triclinic C14H14BrFO (space group P1, triclinic); DFT-HSE06; calculated smallest valence-to-conduction band separation at the same k-point: 4.28 eV; calculated band-gap energy (incl. SOC): 4.28 eV
CuIn5Se4S4 (space group P-42m); DFT-HSE06; calculated smallest valence-to-conduction band separation at the same k-point: 1.36 eV; calculated band-gap energy (incl. SOC): 1.36 eV; vs lab value: CuIn5Se4S4 (phase not stated): band gap = 1.3 eV (film, spray pyrolysis)